Computed values

V5Mo (C2/m), (110)-oriented surface, 11.0 Å film by optB86b-vdW (remark: doubtful: it includes the strain energy of another functional's geometry) → surface energy γ 3.09 J/m2
BaSr2Pd (Cmcm), (001) surface, 15.5 Å film by r2SCAN → surface energy γ 0.35 J/m2